First-principles data

* monoclinic Y₂RhGa₃ (Cm): PBEsol electronic density of states near the Fermi level (within about 0.2 eV) 0.592 states/eV per atom, shear modulus (VRH average) 44.10 GPa, Young's modulus (Voigt–Reuss–Hill average) 114.7 GPa, orientationally averaged unscreened plasma frequency 3.779 eV, orientationally averaged ρλ figure of merit 15.66 10⁻¹⁶ Ω m², Hill-averaged Poisson ratio 0.301
* hexagonal RuCu₃ (P-6m2): MACE-MPA-0 (machine-learned potential) compression modulus 159 GPa
* trigonal CrGa₂S₄ (P-3m1), (0001) biaxial strain, ε∥ = +1.5%, ε⊥ = 0: HSE06 largest local magnetic moment (spin contribution) 3.696 μ_B
* tetragonal Ti₃HfZn₄ (P4/mmm): HSE06 heat of formation -0.2 eV/atom
* orthorhombic Cd₂Zn₃S₂Se₃ (Imm2), (001) biaxial strain, ε∥ = +1.5%, ε⊥ = 0: RS-DDH computed bandgap energy 2.0 eV
* rhombohedral HgZn₃S₃Te (R3m), -0.8% axial strain in the [1-100] direction: Stillinger-Weber (force field) (remark: without LO-TO splitting) highest-frequency Γ mode without LO–TO splitting 454 1/cm
* cubic MnFe₂Al (Fm-3m), at the lattice parameters of MnFe₂Ga: PBEsol+SOC electronic density of states near the Fermi level (within about 0.2 eV) 1.761 states/eV per atom, largest local magnetic moment (spin contribution) 1.868 μ_B, maximum on-site orbital magnetic moment (absolute value) 0.067 μ_B
* cubic Mg₃HgS₄ (P-43m): PBEsol+D4 average electron effective mass 0.20 m₀